Calculated properties

Tb3Os (P42/nbc), without spin polarization; DFT-r2SCAN; volume per atom: 25.5 Å^3/atom
BaMgI4 (Pnma); r²SCAN+rVV10; E_form: -1.57 eV/atom
MgB2ON2 (Cmc21); DFT-HSE06; computed direct band gap: 6.29 eV
Sr(N3)2 (I422); r²SCAN+rVV10; net magnetization: 0.00 μB/atom
Nb2Br7F3 (C2); r²SCAN+rVV10; mass per unit volume: 3.88 g cm⁻³; energy relative to competing phases: 14 meV/atom; cohesive energy: 3.91 eV/atom
KCuS (Pnma); DFT-PBEsol; E_form: -0.72 eV/atom
Mn5Fe4Co6Si5 (I-4); DFT-r2SCAN; mass per unit volume: 7.64 g cm⁻³; energy relative to competing phases: 59 meV/atom; cohesive energy: 4.67 eV/atom; D(E_F): 0.48 per eV per atom
V2MoO6 (P21/c); r²SCAN+U; net magnetization: 0.44 μB/atom
Cs2CrCl4 (Cmce); DFT-r2SCAN (remark: the magnetic order is undecided); max. atomic moment: 3.45 μB; magnetisation μ_0M: 0.21 T; energy change from FM to the most stable non-FM ordering: 0.1 meV per magnetic atom
BeSiN2 (P3m1); DFT-PBE; E_form: -0.88 eV/atom
U2V3P (P63/mmc); DFT-r2SCAN; mass per unit volume: 11.27 g cm⁻³; cohesive energy: 4.98 eV/atom; D(E_F): 1.55 per eV per atom
ScW2O6 (P42/mnm); DFT-r2SCAN; volume per atom: 11.3 Å^3/atom
CsV2F6 (Imma); r²SCAN+U; max. atomic moment: 2.02 μB; magnetisation μ_0M: 0.40 T; absolute spin polarisation at the Fermi level: 100 %; energy change from FM to the most stable non-FM ordering: 15 meV per magnetic atom
V2CN (P63/mmc); DFT-r2SCAN; volume per atom: 8.8 Å^3/atom
FePS4 (P-42m); r²SCAN+rVV10; E_form: -0.28 eV/atom
RbCoO2 (Ima2); r²SCAN+U; E_form: -1.38 eV/atom
K3Cr2VO6 (C2/m); DFT-r2SCAN; volume per atom: 12.1 Å^3/atom
Na2MgSe2 (P21/c); r²SCAN+rVV10; net magnetization: 0.00 μB/atom
Cs3AuO (Pm-3m); DFT-r2SCAN; E_form: -0.77 eV/atom
LiVN2 (Pna21); DFT-HSE06; volume per atom: 11.1 Å^3/atom
Hf2CrFeGe2 (P21/m), double counting: fixed, kelvin: 600; PBEsol+DMFT at 600 K with a fixed double counting; share of the density of states projected onto magnetic ions at the poorer gap edge in dynamical mean-field theory (0 if there is no gap or a wide band sets it): 0.0 %
TbPdCu4 (F-43m); DFT-PBE (remark: 4f levels left out); computed energy band gap: 0.00 eV
double perovskite Sr2CoReO6; DFT-r2SCAN; E_form: -2.34 eV/atom
LiFeI4 (P-42c); r²SCAN+rVV10; net magnetization: 0.00 μB/atom